## AgSn2 [Fm-3m], +1.6% biaxial strain in the (111) plane
GGA-PBEsol results
frequency of the lowest Γ-point optical mode (negative values denote imaginary frequencies): 91.46 cm-1

## tetragonal MgMoRu$_2$ [P4/mmm, tetragonal]
GGA-PBEsol results
frequency of the lowest Γ-point optical mode (negative values denote imaginary frequencies): 116.2 cm-1
basal-plane resistivity due to electron-phonon scattering at room temperature: 19.13 μΩ·cm
phonon-limited resistivity along the c axis at room temperature: 47.50 μΩ·cm
electron-phonon coupling strength λ: 0.868
average distance an electron travels between collisions at room temperature: 10.03 nm

## rhombohedral Ga$_2$Mg$_3$O$_6$ [R3m, rhombohedral]
r2SCAN meta-GGA results
frequency of the lowest Γ-point optical mode (negative values denote imaginary frequencies): 65.67 cm-1
mean electronic dielectric constant ε$_∞$: 3.324
long-wavelength refractive index n$_∞$ averaged over polarisation directions: 1.823
birefringence Δn (n$_e$ − n$_o$): -0.059

## hexagonal AgP$_2$Zr$_6$ [P-62m, hexagonal]
PET-OMat-S (machine-learned potential) results
frequency of the lowest Γ-point optical mode (negative values denote imaginary frequencies): 79.73 cm-1

## trigonal MgS$_3$Se$_3$Zn$_5$ [P3m1, trigonal], +2.4% (0001) biaxial strain
GGA-PBEsol results
frequency of the lowest Γ-point optical mode (negative values denote imaginary frequencies): 32.03 cm-1
mean electronic dielectric constant ε$_∞$: 6.283
long-wavelength refractive index n$_∞$ averaged over polarisation directions: 2.506
birefringence Δn (n$_e$ − n$_o$): -0.048

## InGa2AlSb4 [Amm2], -2% biaxial strain in the (100) plane
GGA-PBEsol results
frequency of the lowest Γ-point optical mode (negative values denote imaginary frequencies): 29.33 cm-1

## tetragonal BC$_2$In$_2$ [I4/mmm, tetragonal]
PET-OMat-S (machine-learned potential) results
frequency of the lowest Γ-point optical mode (negative values denote imaginary frequencies): 96.43 cm-1

## monoclinic AsAu [P2$_1$/m, monoclinic], lattice parameters set to AuSb values
PET-OMat-S (machine-learned potential) results
frequency of the lowest Γ-point optical mode (negative values denote imaginary frequencies): 54.58 cm-1

## monoclinic scandium orthotantalate (ScTaO$_4$) [C2/c, monoclinic], -2.4% (001) biaxial strain
PET-OMat-S+D3(BJ) (machine-learned potential) results
frequency of the lowest Γ-point optical mode (negative values denote imaginary frequencies): 117.0 cm-1

## monoclinic Ag$_2$O$_6$TeZn$_2$ [C2/m, monoclinic], under 16 GPa pressure
r2SCAN meta-GGA results
frequency of the lowest Γ-point optical mode (negative values denote imaginary frequencies): 35.59 cm-1

## CdHg2Se2Te [Imm2], on the lattice of MgHg2Se2Te
r2SCAN meta-GGA results
frequency of the lowest Γ-point optical mode (negative values denote imaginary frequencies): 17.41 cm-1

## hexagonal InGaO3 [P63/mmc]
GGA-PBEsol results
frequency of the lowest Γ-point optical mode (negative values denote imaginary frequencies): 82.82 cm-1

## NiAs-type scandium monotelluride, uniaxial strain ∥ [1-100]: +2%
HSE06 hybrid DFT results
frequency of the lowest Γ-point optical mode (negative values denote imaginary frequencies): 120.2 cm-1

## monoclinic Ag$_4$ScY [C2/m, monoclinic], +0.5% (010) biaxial strain
GGA-PBEsol results
frequency of the lowest Γ-point optical mode (negative values denote imaginary frequencies): 78.24 cm-1

## HfZrSnSe6 [P312], -1.5% biaxial strain in the (0001) plane
vdW-DF-C09 results
frequency of the lowest Γ-point optical mode (negative values denote imaginary frequencies): 26.17 cm-1

## hexagonal Cu$_2$ScSn$_3$ [P6/mmm, hexagonal]
PET-OMat-S (machine-learned potential) results
frequency of the lowest Γ-point optical mode (negative values denote imaginary frequencies): -70.42 cm-1

## orthorhombic ordered In$_{0.8}$Al$_{0.2}$P$_{0.6}$Sb$_{0.4}$ [Imm2, orthorhombic]
SevenNet-0 (machine-learned potential) results
frequency of the lowest Γ-point optical mode (negative values denote imaginary frequencies): 34.94 cm-1

## CdZnO2 [R3m]
GGA-PBEsol results
frequency of the lowest Γ-point optical mode (negative values denote imaginary frequencies): 29.23 cm-1
in-plane (⊥ c) lattice thermal conductivity at room temperature: 7.940 W/(m K)

## Pb3CdSnS5 [R3m], -1% uniaxial strain along [0001]
PET-OMat-S (machine-learned potential) results
frequency of the lowest Γ-point optical mode (negative values denote imaginary frequencies): 31.25 cm-1

## La2Si2Te [R-3m]
HSE06 hybrid DFT results
frequency of the lowest Γ-point optical mode (negative values denote imaginary frequencies): 97.98 cm-1

## orthorhombic ordered GaP$_{0.2}$As$_{0.2}$Sb$_{0.6}$ [Imm2, orthorhombic]
PET-OMAD-S (machine-learned potential) results
frequency of the lowest Γ-point optical mode (negative values denote imaginary frequencies): 44.79 cm-1
average lattice thermal conductivity at room temperature: 12.72 W/(m K)
κ$_l$,avg (300 K, no isotope scattering): 12.89 W/(m K)

## tetragonal Pd$_5$RhV$_2$ [I4/mmm, tetragonal]
GGA-PBEsol results
frequency of the lowest Γ-point optical mode (negative values denote imaginary frequencies): -39.22 cm-1

## trigonal ordered TlGaS$_{1.5}$Te$_{0.5}$ [P3m1, trigonal]
r2SCAN+D3(BJ) results
frequency of the lowest Γ-point optical mode (negative values denote imaginary frequencies): 17.13 cm-1

## VNiSb [F-43m], at 2.5 GPa
r2SCAN meta-GGA results
remark: doubtful
frequency of the lowest Γ-point optical mode (negative values denote imaginary frequencies): -147.3 cm-1

## Cu3Au-type InPt$_3$, uniaxial strain ∥ [111]: +2.25%
optB88-vdW results
frequency of the lowest Γ-point optical mode (negative values denote imaginary frequencies): 85.81 cm-1

## rhombohedral HfMoNb$_2$O$_6$ [R3, rhombohedral]
GGA-PBEsol results
frequency of the lowest Γ-point optical mode (negative values denote imaginary frequencies): 106.1 cm-1

## tetragonal RuSn$_2$ [I4/mcm, tetragonal], +0.8% (100) biaxial strain
r2SCAN meta-GGA results
frequency of the lowest Γ-point optical mode (negative values denote imaginary frequencies): 78.09 cm-1

## rhombohedral GeInTe$_2$ [R-3m, rhombohedral]
HISS results
frequency of the lowest Γ-point optical mode (negative values denote imaginary frequencies): -25.74 cm-1

## orthorhombic BiCa$_2$Sb$_2$ [Immm, orthorhombic], -2.4% (100) biaxial strain
HSE06 hybrid DFT results
frequency of the lowest Γ-point optical mode (negative values denote imaginary frequencies): 51.61 cm-1

## Ag3SnF7 [Cm]
r2SCAN meta-GGA results
frequency of the lowest Γ-point optical mode (negative values denote imaginary frequencies): 26.84 cm-1
mean electronic dielectric constant ε$_∞$: 2.977
long-wavelength refractive index n$_∞$ averaged over polarisation directions: 1.725

## rhombohedral CaRhZn$_2$ [R3m, rhombohedral]
PET-MAD-S 1.6 (machine-learned potential) results
frequency of the lowest Γ-point optical mode (negative values denote imaginary frequencies): 72.94 cm-1

## tetragonal Au$_2$Nb$_3$ [I4/mmm, tetragonal], +1.2% (001) biaxial strain
r2SCAN meta-GGA results
frequency of the lowest Γ-point optical mode (negative values denote imaginary frequencies): 90.34 cm-1